First-principles data

1. P-4m2 InAlP2 doped with 1.4×10²¹ cm⁻³ Ge (12.5% of the In sites), ordered alloy, periodic array of neutral dopants, at the undoped r2SCAN lattice, no spin-orbit coupling: LAK on r²SCAN geometries (remark: not checked against measurements) theoretical mean energy of the majority-spin Ge s level in the gap above the valence band edge 1.87 eV, theoretical bottom of the majority-spin Ge s level in the gap above the valence band edge 1.61 eV, theoretical highest energy of the majority-spin Ge s-like gap state above the top of the valence band 2.02 eV, filling fraction of the majority-spin Ge s state in the bandgap 97 %, localisation on Ge of the majority-spin Ge s defect level in the gap 28 %